{"formula": "Cs₆OPo₂", "sg": "P-3m1, no. 164", "xc": "PBEsol", "average electron effective mass [m0]": 0.23}
{"formula": "CsZnAs", "sg": "P6₃/mmc, no. 194", "xc": "r²SCAN", "remark": "doubtful", "average electron effective mass [m0]": 0.09}